With PBEsol, we obtain for indium antimonate (InSbO4) [P4/m, no. 83] a D_calc of 5.38 g/cc and an energy above the lowest-energy combination of other phases of 85 meV per atom. In the lab, InSbO4 (tetragonal, P42/mnm) shows a density of 6.89 g/cm³ (calculated from lattice parameters).